When a neutral Se vacancy (site 1 of 5) in Ta2W2S3Se5 (P3m1) (48-atom cell, from the pure elements) is calculated with r2SCAN+SOC (remark: doubtful: it includes the strain energy of another functional's geometry), the formation energy is 3.32 eV. When a (1 1 0) slab of Hf2ZnIn (P4/mmm, No. 123) (6.4 Å film) is calculated with LDA, the work function is 4.06 eV. We ran r2SCAN+rVV10 on Sc5Ru4Ga (P4/mmm) and found that its density of states within about 0.4 eV of the Fermi level is 0.646 states/eV per atom. We ran HSEsol+SOC on a (11-20) slab of Y2LuScO6 (P-6m2, No. 187) (3.6 Å film) and found that its electron affinity is 1.72 eV. We ran TM on substitutional Hf on the Nb site in Nb2Ge (I4/mcm, No. 140) (1 in 16) and found that its density of states within about 0.4 eV of the Fermi level is 0.701 states/eV per atom. We ran r²SCAN on substitutional Ta on the Zr site in LaZrSi (P4/nmm, No. 129) (1 in 8) and found that its lattice constant a is 4.297 Å, its lattice constant c is 8.051 Å, its mean distance from the doped site to its 8 nearest neighbours is 2.872 Å and its change in volume per atom is -1.365 %. We ran rev-vdW-DF2 on a (1 0 1) slab of Rh3Si (I4/mcm, No. 140) (8.6 Å film) and found that its work function is 5.21 eV. When Au substituting for V in VIr3 (Pm-3m) (1 in 8) is calculated with GGA-PBEsol, the density of states within about 0.4 eV of the Fermi level is 0.711 states/eV per atom. We ran LDA on a neutral Se vacancy (site 3 of 3) in PbCd5S3Se3 (Cm) (36-atom cell, from the pure elements) (remark: doubtful: it includes the strain energy of another functional's geometry) and found that its formation energy is 2.53 eV. When a (0 1 0) slab of Bi3AsSe3 (P21/m, No. 11) (4.2 Å film) is calculated with GGA-PBEsol, the ionization potential is 5.06 eV. We ran SG4 on a (0001) slab of RuIr3 (P63/mmc, No. 194) (10.9 Å film) and found that its density of states within about 0.2 eV of the Fermi level is 1.198 states/eV per atom. We ran HSE12 on Ti6N2O (P-31m, No. 162) and found that its density of states within about 0.4 eV of the Fermi level is 0.360 states/eV per atom. When a (11-20)-oriented slab of BaYZn2Ge2 (about 8 Å thick (on the ordered crystal's own axes), with Cd for the outermost Zn) is calculated with HSE, the work function is 3.47 eV. We ran r2SCAN+D3(BJ)-ATM on a neutral vacancy on the As sublattice (site 5 of 7) in InGa5AlAs7 (R3m, No. 160) (42-atom cell, from the pure elements) (remark: doubtful: it includes the strain energy of another functional's geometry) and found that its formation energy is 2.15 eV. We ran r²SCAN on a neutral vacancy on the Au sublattice in ZrAuInSn (Pmmm, No. 47) (32-atom cell) and found that its mean outward shift of the defect site's first shell of neighbours is -0.022 Å and its largest shift of a host atom is 0.108 Å. When Mg2BeCd3Te6 (P3m1, No. 156) is calculated with GGA-PBEsol, the formation energy is -0.47 eV per atom. When Ru2IrCo4 (Cm) is calculated with PBEsol+DMFT, the calculated band gap is 0.00 eV. We ran MS-PBEl on substitutional Mn on the vanadium site in C15 Laves phase TaV2 (1 in 16) (remark: doubtful: it includes the strain energy of another functional's geometry) and found that its substitution energy is -0.85 eV. When Cs5Br3I2 (C2/m, No. 12) is calculated with r²SCAN, the calculated widest gap near the Fermi level is 4.496 eV and the calculated gap between filled and empty levels is 4.496 eV. We ran HSE on substitutional Se on the F site (site 1 of 3) in Cs3YF6 (P-1, No. 2) (1 in 18) and found that its calculated widest gap near the Fermi level is 3.158 eV, its calculated gap between filled and empty levels is 1.853 eV, its net spin moment of the cell is 1 μB and its largest spin moment on one atom is 0.739 μB. When Au3Sb2 (P-3m1, No. 164) is calculated with SCAN+rVV10 (remark: doubtful: it includes the strain energy of another functional's geometry), the formation energy is -0.05 eV per atom. We ran mBEEF on a neutral W-on-Se antisite defect (site 6 of 6) in a sheet of PdZrWSe6 (27-atom cell, from the pure elements) (remark: doubtful: it includes the strain energy of another functional's geometry) and found that its formation energy is 3.89 eV. We ran HSE on Ag3In2Sn2 (C2/m, No. 12) and found that its calculated band gap is 0.00 eV. When substitutional Bi on the Pt site in L12 Pt3In (16.7% Bi) is calculated with GGA-PBEsol (remark: doubtful: this method may have relaxed the cell to another structure than the given one), the density of states within about 0.4 eV of the Fermi level is 0.485 states/eV per atom. When substitutional Au on the Mo site in A15 Mo3Sn (1 in 24) is calculated with r²SCAN, the density of states within about 0.4 eV of the Fermi level is 0.591 states/eV per atom. We ran SevenNet-0 (machine-learned potential) on FePt5 (P-62m, No. 189) and found that its volume is 15.0 Å³ per atom. When In6Al2N4AsP3 (Cm, No. 8) is calculated with GGA-PBEsol, the volume is 21.0 Å³ per atom. When a neutral Pd-on-Cu antisite defect (5-fold site) in La2PdCu3As4 (P-4m2, No. 115) (30-atom cell) is calculated with HISS, the density of states within about 0.4 eV of the Fermi level is 0.242 states/eV per atom. We ran r²SCAN on Pb3SnTe4 (Cmmm, No. 65) and found that its calculated widest gap near the Fermi level is 0.633 eV and its calculated gap between filled and empty levels is 0.633 eV. We ran r²SCAN on substitutional La on the Sr site in Sr2PtNiO6 (R-3, No. 148) (1 in 6) (remark: doubtful: the cell isn't fully relaxed) and found that its substitution energy is -3.70 eV. When a neutral vacancy on the Ga sublattice (next to 3 As and 1 P) in Ga3P2As (Pmn21, No. 31) (24-atom cell) is calculated with HSE, the calculated widest gap near the Fermi level is 1.128 eV and the calculated gap between filled and empty levels is 0.000 eV. We ran HSE on WNi2Si3 (Pmc21, No. 26) (remark: doubtful: it includes the strain energy of another functional's geometry) and found that its formation energy is -0.43 eV per atom.